Computed values

r²SCAN+rVV10 run on pristine W(110), reaction C6H6N* + NH3 → aniline + NH2* at a full inhibitor layer of aniline (bound by aniline → C6H6N* + ½ H2; 2.0 per nm²), 1.48 nm² of surface per supercell (remark: the reference surface relaxed to a lower form) finished: lower bound on the imaginary frequency of the transition state = 948 cm-1, zero-point energy correction to the transition-state energy relative to the separated reactants = 0.03 eV
PBE0-D3(BJ)//ωB97X-D3(BJ) run on the gas-phase dissociative electron attachment e⁻ + IrHCl2 → IrCl2⁻ + H (remark: not checked against measurements) finished: 0 K thermochemical limit for the reaction = -0.24 eV
r²SCAN+rVV10 run on NO on β-Si3N4(0001) with surface coverages of 6.0 NH2/nm² and 6.0 NH/nm², not dissociated, surface concentration 0.67E14 cm-2 finished: E_def,surf = 0.02 eV, adsorbate contribution to the deformation energy = 0.01 eV, adsorbate-surface interaction energy relative to the deformed fragments = -0.25 eV, non-local van der Waals contribution to the adsorption energy = -0.12 eV, change in vibrational zero-point energy (ZPE) due to adsorption = 0.03 eV, highest-frequency harmonic mode of the adsorbate = 1843 cm-1
ωB97X-D3(BJ) run on the transition state of the gas-phase protolysis RuF5 + N2H4 → Ru(NH2NH)F4 + HF, quartet path finished: magnitude of the imaginary wavenumber = 116 cm-1, total Hirshfeld charge of the reactant 1 fragment = -0.46 e, sum of atomic spin populations over the first reactant = 2.04
HSE06 ΔSCF on r²SCAN+rVV10 geometries run on OH-terminated m-HfO2(-111) (terminal OH: 2.3 nm⁻², bridging OH: 2.3 nm⁻²), Si atom (in Cl5Si2; bonded to 3 Cl and Si, and to O of the surface) of reacted Si2Cl6 (split into Cl5Si2 (on Hf and O) and Cl (on Hf)), coverage = 0.76/nm2 (remark: its lab check passed, but had no case like this; other products may be lower) finished: binding energy Eb of the silicon 2p3/2 level with respect to the vacuum level of the surface without adsorbates (calibrated to one measured line) = 107.71 eV
PBEsol ΔSCF on r²SCAN+rVV10 geometries run on H-terminated Si(100)-(2×1) (one H per dimer atom), N atom (in C3CoNO4; bonded to O and Co, and to Si of the surface) of reacted Co(CO)3(NO) (inserted into a surface Si-Si bond), coverage = 0.85/nm2 (remark: its lab check passed, but had no case like this; other products may be lower; less sure, as electrons probably drifted into a level that the hole pulls down) finished: binding energy Eb of the nitrogen 1s level with respect to the vacuum level of the surface without adsorbates (calibrated to one measured line) = 403.51 eV
a collision-limit estimate on r²SCAN-D4//PBE0-D3(BJ) run on gas-phase reaction Zr(NMe2)4 → Zr(NMe2)3 + NMe2 (remark: not checked against measurements) finished: log10 of the upper-bound first-order rate constant (s⁻¹) in the high-pressure limit at 200 °C = -18.0, log10 of the upper-bound first-order rate constant (s⁻¹) in the high-pressure limit at 300 °C = -11.5, log10 of the upper-bound first-order rate constant (s⁻¹) in the high-pressure limit at 400 °C = -6.9
transition-state theory on optB88-vdW//r²SCAN+rVV10 run on hydroxylated (-111) surface of monoclinic ZrO2, with 4.5 bridging OH groups per nm², tetrakis(dimethylamido)hafnium adsorbed, 1.33 nm² supercell, gas pressure 10 Pa (remark: not checked against measurements; includes a rearrangement of the surface) finished: log10 of the equilibrium site occupancy (fraction of sites) by the intact molecule at 250 °C, neglecting reactions = 0.0